Task: estimate the r2SCAN ΔSCF on r2SCAN+rVV10 geometries result for a surface Co atom (bonded to H and 9 Co, and to O of the adsorbate; 0.1 Å above the adsorbate-free surface's top heavy atom) beside the adsorbed product of the step OMe* → H2C=O* + H* (earlier: OMe is adsorbed alone) on adsorbate-free Co (0001) facet (adsorption density 1.19 nm⁻²) (remark: its calibration, in a metal, may not carry over; the product may have lower forms; about the mean of a spin-split line).
Answer: Co 2p3/2 BE (vs. EF, one-point calibration to experiment) 778.40 eV